DFT (PBE) predicts that ZrSi3O8 in C2 has a calculated smallest direct gap of 5.258 eV.